Zr4TaB2 (space group I4/mcm)
functional: r²SCAN
volume per atom: 18.2 Å³/atom

PtAlCrSe4 (space group P-4m2)
functional: r2SCAN+rVV10
magnetization M: 0.21 Bohr magnetons per atom

V3AlBi (space group I4/mmm)
functional: r2SCAN+rVV10
formation energy per atom: -0.14 eV atom⁻¹

Bi4OTe3IF3 (space group P3m1)
functional: r2SCAN+rVV10
theoretical density: 7.94 g/cm³
energy relative to competing phases: 148 meV atom⁻¹
energy of cohesion: 3.16 eV atom⁻¹

SrV2O5 (space group C2/c)
functional: r2SCAN+U
incompressibility: 105 GPa

Ti<sub>2</sub>HfO<sub>6</sub> (space group P4<sub>2</sub>/mnm)
functional: r²SCAN
formation energy per atom: -3.44 eV atom⁻¹

Cd4TlBiAs4 (space group P2/m), (11-2) surface
functional: r2SCAN+rVV10
surface energy per unit area: 0.53 J/m²

CdSr<sub>2</sub>O<sub>3</sub> (space group P-3m1)
functional: r2SCAN+rVV10
incompressibility: 112 GPa

Fe<sub>6</sub>MnCo<sub>3</sub>ZnGeO<sub>16</sub> (space group Cm)
functional: r2SCAN+U
formation energy per atom: -1.65 eV atom⁻¹

CuNi<sub>2</sub>Fe (space group P4/mmm)
functional: r²SCAN
incompressibility: 195 GPa

alpha-As2Te3 (space group C2/m)
functional: diffusion Monte Carlo on cohesion (with LDA's fixed nodes)
DMC atomization energy per atom: 2.59 eV atom⁻¹
expt.: cohesive energy = 2.64 eV per atom (heats of formation)

Pd<sub>9</sub>NiNb<sub>2</sub> (space group I4/mmm)
functional: GGA-PBEsol
theoretical density: 11.44 g/cm³
energy relative to competing phases: 51 meV atom⁻¹
D(E<sub>F</sub>): 0.69 per eV per atom